First-principles data

scandium monotelluride (F-43m)
functional: DFT (PBE)
remark: doubtful: it includes the strain energy of another functional's geometry
total energy with respect to the NiAs structure type: 394.9 meV atom⁻¹

ordered Hf0.5Ti0.5O2 (P-4m2), at p = 12 GPa
functional: DFT (r2SCAN)
computed energy gap: 2.88 eV
observed: Hf0.5Ti0.5O2 (orthorhombic, Pbcn): optical gap 3.42 eV (nanostructure, nanocrystalline sputtered film, allowed indirect transition, optical transmission)

beta-indium(III) iodide, +1.5% (001) biaxial strain
functional: rev-vdW-DF2
volume per atom: 43.5 Å^3/atom

ordered In0.4Ga0.6As (C2)
functional: DFT (PBEsol)
lattice parameter a: 13.00 Å
lattice constant b: 5.834 Å
c: 9.195 Å
calculated density: 5.458 g/cc
average nearest-neighbor distance: 2.490 Å
lattice parameter β (conventional cell): 134.8 deg

Li2Sb2O3Te3 (R3), -2% uniaxial strain along [0001]
functional: DFT (PBEsol)
average lateral strain: 0.490 %

ordered Ga0.5Al0.5As (P3m1), +3.6% (0001) biaxial strain
functional: GW (G0W0 from PBEsol)
computed energy gap: 0.97 eV

ordered Cd0.5Zn0.5S0.5Se0.5 (P3m1), +1.2% (0001) biaxial strain
functional: SevenNet-0 (machine-learned potential)
remark: without LO-TO splitting
highest Γ-point phonon frequency: 257 cm⁻¹

MoTe2, sheet, +0.75% uniaxial strain in its plane, at right angles to a shortest lattice vector
functional: DFT (PBE)
lateral strain ε_lat (in-plane): -0.622 %